First-principles data

formula & case & method & remark & change in the ferromagnetic slab's spin moment on coating [μB per molecule] \\
\hline
bare Co(0001) & ordered monolayer of the phosphonic acid C6H6F9O3P (R-PO(OH)2 → RPO3H* + ½ H2, R = 1H,1H,2H,2H-perfluorohexyl), 3.81 molecules per nm², 2 per cell & optB88-vdW on rev-vdW-DF2 geometries & not checked against measurements; uncertain by about 0.2 μB & -0.1 \\
pristine Ni(111) & ordered monolayer of the alkyne C10H18 (R-C≡CH → RCC* + ½ H2, R = octyl), 3.85 molecules per nm², 1 per cell & r2SCAN+rVV10 on rev-vdW-DF2 geometries & not checked against measurements; uncertain by about 0.2 μB & -1.1 \\